Simulation summary

beta-ZrF₄ (100), ligand transfer F* + Al(CH3)3 → CH3* + AlF(CH3)2, which hands CH3 to a top Zr atom (originally bonded to 6 F), A = 1.54 nm² per surface cell
functional: r²SCAN+rVV10
d(C–Zr) of the new bond in the product: 2.17 Å